DFT results

Calculations on Ba₄As [#221] with SevenNet-0 (machine-learned potential) yield a modulus of rigidity (Hill average) of 7.11 GPa, a Young's modulus (Voigt–Reuss–Hill average) of 20.18 GPa, an elastic stiffness constant C11 of 50.84 GPa, an elastic stiffness constant C12 of 37.30 GPa, an elastic stiffness constant C44 of 7.34 GPa and a Poisson's ratio (Voigt–Reuss–Hill average) of 0.420.
With PET-OMat-S+D3(BJ) (machine-learned potential), we obtain for ordered HfSe₁.₅S₀.₅ [#164] a modulus of rigidity (Hill average) of 27.52 GPa, a Young's modulus (Voigt–Reuss–Hill average) of 66.46 GPa, an elastic stiffness constant C11 of 122.1 GPa, an elastic stiffness constant C12 of 26.76 GPa, an elastic stiffness constant C13 of 9.33 GPa and an elastic stiffness constant C33 of 47.10 GPa.
With PET-OMat-S+D3(BJ) (machine-learned potential), we obtain for Cd3Hg3SeTe5 [Pmm2] a modulus of rigidity (Hill average) of 12.38 GPa, a Young's modulus (Voigt–Reuss–Hill average) of 33.73 GPa, a Poisson's ratio (Voigt–Reuss–Hill average) of 0.362, a polycrystalline longitudinal sound velocity of 2.909 km/s, a polycrystalline shear wave velocity of 1.354 km/s and an elastic Debye temperature θD of 140.2 K.
Calculations on TiZrHfSe₆ [#149] with rVV10 yield a modulus of rigidity (Hill average) of 22.00 GPa, a Young's modulus (Voigt–Reuss–Hill average) of 54.78 GPa, a frequency of the highest optical mode at Γ in the computed cell of 240.3 cm-1, an energy of mixing ΔE_mix (reference states: HfTi₂Se₆ and HfZr₂Se₆, both in space group P3̄1m) of 7.336 meV per atom and a Poisson's ratio (Voigt–Reuss–Hill average) of 0.245.
With PET-OMAD-S+D3(BJ) (machine-learned potential), we obtain for Si₃GeS₄Se₄ [#1] a modulus of rigidity (Hill average) of 12.03 GPa, a Young's modulus (Voigt–Reuss–Hill average) of 30.36 GPa, a frequency of the highest optical mode at Γ in the computed cell of 569.9 cm-1, an energy of mixing ΔE_mix (reference states: SiSSe and GeSSe, both in space group P21/c) of 1.594 meV per atom and a Poisson's ratio (Voigt–Reuss–Hill average) of 0.262.
Calculations on Cs₂SCl₄Br₂ [#139] with PET-MAD-S 1.6 (machine-learned potential) yield a modulus of rigidity (Hill average) of 6.97 GPa, a Young's modulus (Voigt–Reuss–Hill average) of 17.32 GPa, an elastic stiffness constant C11 of 22.63 GPa, an elastic stiffness constant C12 of 4.66 GPa, an elastic stiffness constant C13 of 7.99 GPa and an elastic stiffness constant C33 of 15.30 GPa.
With SevenNet-0 (machine-learned potential), we obtain for Ag₇CuBa₄ [#42] a modulus of rigidity (Hill average) of 14.79 GPa, a Young's modulus (Voigt–Reuss–Hill average) of 38.71 GPa, a frequency of the highest optical mode at Γ in the computed cell of 129.3 cm-1, an energy of mixing ΔE_mix (reference states: BaAg₂ and BaCu₂, both in space group P6/mmm) of 8.477 meV per atom, a Poisson's ratio (Voigt–Reuss–Hill average) of 0.308 and a polycrystalline longitudinal sound velocity of 2.933 km/s.
Calculations on VRb₂I₃F [#71] with PET-OMat-S (machine-learned potential) yield a modulus of rigidity (Hill average) of 6.67 GPa, a Young's modulus (Voigt–Reuss–Hill average) of 17.88 GPa, a Poisson's ratio (Voigt–Reuss–Hill average) of 0.340, a polycrystalline longitudinal sound velocity of 2.582 km/s, a polycrystalline shear wave velocity of 1.271 km/s and an elastic Debye temperature θD of 129.0 K.